Calculated properties

r²SCAN+rVV10 run on La6Sn2NF (Fm-3m) finished: colour CIELAB (L*) = 75, colour CIELAB (a*) = 2, colour CIELAB (b*) = 5, colour CIELAB (C*) = 5
r²SCAN run on Ca₃TaNb₃N₈ (R3̄m, #166) finished: colour CIELAB (L*) = 61, colour CIELAB (a*) = -4, colour CIELAB (b*) = -7, colour CIELAB (C*) = 8
r²SCAN run on Y₃MgRhIr₂Zn₂ (Amm2, #38) finished: colour CIELAB (L*) = 79, colour CIELAB (a*) = 1, colour CIELAB (b*) = -2, colour CIELAB (C*) = 2
r²SCAN run on La₂Cu (I4/mmm, #139) finished: colour CIELAB (L*) = 83, colour CIELAB (a*) = 0.00, colour CIELAB (b*) = 4, colour CIELAB (C*) = 4
r²SCAN run on V₆Mo₅Ni (Immm, #71) finished: colour CIELAB (L*) = 83, colour CIELAB (a*) = 2, colour CIELAB (b*) = 3, colour CIELAB (C*) = 4
r²SCAN run on Nb₂PtS₅ (C2/m, #12) finished: colour CIELAB (L*) = 65, colour CIELAB (a*) = -2, colour CIELAB (b*) = -4, colour CIELAB (C*) = 4
r²SCAN run on Ta₄NbMn (P4/mmm, #123) finished: colour CIELAB (L*) = 80, colour CIELAB (a*) = 1, colour CIELAB (b*) = 2, colour CIELAB (C*) = 2
r²SCAN run on Zr2FeCu (P4/mmm) finished: colour CIELAB (L*) = 77, colour CIELAB (a*) = 1, colour CIELAB (b*) = 1, colour CIELAB (C*) = 2
r²SCAN run on Ba₂Au₃Ga₄Sb (P4̄m2, #115) finished: colour CIELAB (L*) = 79, colour CIELAB (a*) = 0.00, colour CIELAB (b*) = 2, colour CIELAB (C*) = 2
r²SCAN run on AgSnSe₂ (R3̄m, #166) finished: colour CIELAB (L*) = 73, colour CIELAB (a*) = 3, colour CIELAB (b*) = 12, colour CIELAB (C*) = 13
r²SCAN run on Y2BiO2 (I4/mmm) finished: colour CIELAB (L*) = 69, colour CIELAB (a*) = 28, colour CIELAB (b*) = 38, colour CIELAB (C*) = 47
r²SCAN+rVV10 run on ikunolite (Bi₄S₃) finished: colour CIELAB (L*) = 71, colour CIELAB (a*) = 1, colour CIELAB (b*) = -9, colour CIELAB (C*) = 9